First-principles data

| formula | case | theory | remark | reaction energy (from the separated reactants to the adsorbed products) [eV] |
|---|---|---|---|---|
| OH-covered m-HfO2(-111) (terminal hydroxyls: 2.3 nm⁻², bridging hydroxyls: 2.3 nm⁻²) | reaction MoO2Cl2 → MoO2Cl* + Cl* at a full inhibitor layer of butanethiol (bound by BuSH + OH* → C4H9S* + H2O; 3.8 per nm²), less one molecule per cell,, 1.31 nm² cell | rev-vdW-DF2//r²SCAN+rVV10 | not checked against measurements; in the adsorbed product the ligand only bridges to the surface | -1.55 |